Simulation summary

crystal & symmetry & functional & result \\
\hline
ZnZr(BO$_{3}$)$_{2}$ & R$\bar{3}$ & DFT-r2SCAN & mean mass of the heavier carrier 4.98 mₑ; ratio of the heavier carrier's mean mass to the lighter one's 3.58 \\
CaCd$_{2}$As$_{2}$ & P$\bar{3}$m1 & r2SCAN+rVV10 & mean mass of the heavier carrier 0.38 mₑ \\
Sr$_{2}$OBr$_{2}$ & Ibam & r2SCAN+rVV10 & mean mass of the heavier carrier 4.35 mₑ; ratio of the heavier carrier's mean mass to the lighter one's 11.77 \\
double perovskite Cs$_{2}$NaScCl$_{6}$ & Fm$\bar{3}$m & r2SCAN+rVV10 & mean mass of the heavier carrier 4.09 mₑ; ratio of the heavier carrier's mean mass to the lighter one's 1.75 \\
Ga$_{3}$Te$_{4}$Cl & Cm & r2SCAN+rVV10 & mean mass of the heavier carrier 0.66 mₑ \\
Tl$_{2}$HfSe$_{3}$ & P2$_{1}$/m & r2SCAN+rVV10 & mean mass of the heavier carrier 0.78 mₑ \\
Ba$_{5}$Au$_{2}$O$_{8}$ & I4/mmm & DFT-r2SCAN & mean mass of the heavier carrier 2.06 mₑ \\